- hexagonal In2RuZr6 (P-62m): r2SCAN bulk modulus 106 GPa
- orthorhombic Pt4NiSc (Cmmm): MACE-MPA-0 (machine-learned potential) bulk modulus 181 GPa
- cubic Fe3LiC (Pm-3m): PBEsol bulk modulus 196 GPa
- tetragonal PbSnPd4Sc4 (P4/m): SevenNet-0 (machine-learned potential) bulk modulus 100 GPa
- monoclinic Si5Ge3C2 (Cm): PET-OMAD-S (machine-learned potential) bulk modulus 108 GPa
- monoclinic Al2Cu4Sr3 (C2/m): PET-OMat-S (machine-learned potential) bulk modulus 41 GPa
- Ta2Nb5N7 (P-6m2): MACE-MPA-0 (machine-learned potential) bulk modulus 405 GPa
- orthorhombic Sn2OFBr (Cmme): PBEsol bulk modulus 43 GPa
- antifluorite magnesium germanide (Fm-3m): vdW-DF bulk modulus 52 GPa [measured: bulk modulus 54.6 GPa (Voigt average from measured stiffnesses)]
- MgZrAg (P4/nmm): EAM (force field) (remark: doubtful: it relaxed to a cell whose proportions differ from the given one's by over 8%) bulk modulus 68 GPa
- orthorhombic Ni6Co5Fe (Immm): EAM (force field) bulk modulus 174 GPa
- monoclinic CdZnO2 (Cm): PBEsol bulk modulus 123 GPa
- orthorhombic ZnCd3Te4 (Pmc21): bond-order (force field) bulk modulus 41 GPa
- orthorhombic SnZn5Ca5Li (Imm2): PBEsol bulk modulus 36 GPa
- tetragonal AlCs2H4F (P4/mmm): HSE06 (remark: doubtful: the result may have an error that comes from the set-up or the analysis) bulk modulus 15 GPa
- cubic AlAgYLa (F-43m): PBEsol bulk modulus 61 GPa